Q: What does MS2 give for V_Sn[0] (8-fold site) in Co₃Sn₂S₂ (R3̄m, No. 166) (28-atom supercell, referenced to the pure elements) (remark: doubtful: it includes the strain energy of another functional's geometry)?
A: The formation energy is 2.06 eV.

Q: What does HSEsol give for Rb₂MgCl₂Br₂ (I4/mmm, No. 139)?
A: The calculated band gap is 5.41 eV.